{"formula": "wurtzite-structure Al₀.₇₅Sc₀.₂₅N with 8.33% of its cation sites occupied by Ga", "case": "(0001) film at 0% biaxial strain, one quasi-random Al32Sc12Ga4N48 cell", "xc": "HSE06 on r2SCAN+rVV10 geometries", "remark": "this method missed its lab check", "calculated Eg (counting any defect levels) [eV]": 4.82}
{"formula": "the aqueous cleavage of the Si-F bond of Si(SiH3)3-F (a cluster model of silicon after a halogen's etch) by H3PO4", "case": "3 further explicit waters, etchant at 1 mol/L, associative path", "xc": "ωB97M-V/C-PCM//B3LYP-D4", "remark": "this method missed its lab check", "Gibbs free energy of association of the separated reactants into the reactant complex at 25 °C [kJ mol⁻¹]": 19.4, "free energy of the adduct intermediate relative to the isolated reactants at 25 °C [kJ mol⁻¹]": 52.9, "ΔG(TS2, Si–F cleavage + H transfer) vs. separated reactants at 25 °C [kJ mol⁻¹]": 65.5, "Gibbs free energy of the product complex relative to the separated reactants at 25 °C [kJ mol⁻¹]": 30.2}
{"formula": "polar orthorhombic HfO₂ (space group 29) with cation-site Mg at 3.12% and compensating O vacancies on 1.56% of the O sublattice", "case": "clamped to the polar phase's (111) plane at -2% biaxial strain, in its own lowest orientation, one quasi-random Hf31MgO63 cell", "xc": "r2SCAN+rVV10", "remark": "not checked against measurements", "relative energy with respect to the ferroelectric Pca2_1 film [meV per formula unit]": 0.0}
{"formula": "amorphous In-Ga-Zn-O (In:Ga:Zn = 4:2:3)", "case": "O vacancy (charge +1; the missing O was bonded to 3 In; nearest metals In at 2.1 Å, In at 2.1 Å, In at 2.5 Å, Zn at 2.9 Å and In at 3.3 Å)", "xc": "LAK on r2SCAN geometries", "remark": "not checked against measurements; a learned potential made the glass; it may ionize in a larger cell; this form is never the stable one in HSE06", "square root of the second central moment of the full EPR spectrum due to In, Ga and H hyperfine interactions [mT]": 216.6, "overall ESR hyperfine broadening from In, Ga and H nuclei (standard deviation σ, single dominant nucleus excluded) [mT]": 103.7, "unpaired-spin participation ratio relative to the cell size (about 170 atoms)": 0.073}
{"formula": "reaction Cu(cod)* → Cu(cyclo[CH2CH2CHCHCH2CHCHCH])* + H* on Cu(111)", "case": "cod: 1,5-cyclooctadiene", "xc": "rev-vdW-DF2", "remark": "this method puts whole depositions too far uphill", "energy of reaction with all species adsorbed separately [eV]": 0.87}
{"formula": "the reaction CH3CH2CH2* → CH3CHCH2* + H* on Si-terminated hexagonal MoSi2(10-11)", "xc": "r2SCAN+rVV10//rev-vdW-DF2", "remark": "the same calculation in rev-vdW-DF2 missed its lab check; the surface itself rearranges; the barrier may be too low, as DFT didn't follow the whole path", "forward activation barrier from the adsorbed reactant [eV]": 1.31}
{"formula": "reaction Rh(acac)(cod)* → Rh(CH3C(O)CHC(CH2)O)(cod)* + H* on Rh(111) precovered with 1.3 acac per nm²", "case": "1.57 nm² cell, acac: acetylacetonate, cod: 1,5-cyclooctadiene", "xc": "harmonic transition-state theory on optB88-vdW//rev-vdW-DF2", "remark": "the same calculation in rev-vdW-DF2 missed its lab check on clean surfaces' barriers; may be too fast, as any rise to the separated fragments isn't counted", "log₁₀ of the forward rate constant kf (s⁻¹) at 200 °C": 7.6, "log₁₀ of the forward rate constant kf (s⁻¹) at 300 °C": 8.5, "log₁₀ of the forward rate constant kf (s⁻¹) at 400 °C": 9.2}
{"formula": "amorphous In-Ga-Zn-O (In:Ga:Zn = 1:3:6)", "case": "O atom (bonded to 1 Ga and 3 Zn; 3.55 Å from the defect) at interstitial H (charge -1; as a hydroxyl; nearest metals Zn at 2.4 Å, Ga at 2.4 Å, Zn at 2.6 Å, Ga at 2.9 Å and Zn at 3.2 Å)", "xc": "HSE06 on r2SCAN geometries", "remark": "such values missed their lab check; a learned potential made the glass; it may ionize in a larger cell; metals trap two of the electrons, and in HSE06 such forms are almost never as stable as charge +1", "¹⁷O quadrupole coupling C_Q (eQV_zz/h) [MHz]": -3.34}